Computed values

MACE-MPA-0+D3(BJ) (machine-learned potential) predicts that CdAl2Te4 (Fd-3m) has a polycrystalline longitudinal sound velocity of 3.664 km/s, an isotropic aggregate V_S of 1.718 km/s and a θ_D^el of 187.9 K. SevenNet-l3i5 (machine-learned potential) gives ZrSi2O6 (C2) a volume of 16.6 A^3/atom. PET-OMat-S (machine-learned potential) predicts that TiPdSi4 (R-3m) has a G_Hill of 51.25 GPa, a Young's modulus E in the Hill approximation of 133.8 GPa, a second-order elastic constant C11 of 160.0 GPa, a second-order elastic constant C12 of 85.83 GPa, a second-order elastic constant C13 of 79.01 GPa and a second-order elastic constant C33 of 232.9 GPa. PBE+U predicts that Rb2MnCoF6 (P4/mmm) has a ΔH_f of -2.84 eV atom⁻¹. r²SCAN+D3(BJ)-ATM predicts that Nb4VN5 (I4/mmm) (biaxially strained by +3% in the (100) plane) has a total magnetic moment per atom of 0.18 Bohr magnetons per atom. PBE predicts that LaIr5 (P6/mmm) has a DOS within ~0.2 eV of E_F of 1.323 states/eV per atom. PBE gives LiTl2InF6 (Fm-3m) (+2% uniaxial deformation along [001]) a static dielectric constant κ of 30.9. PBE+D3(BJ) gives vacancy-ordered double perovskite rubidium hexachlorostannate(IV) (+3% uniaxial deformation along [110]) an electron effective mass m* of 0.51 m_e.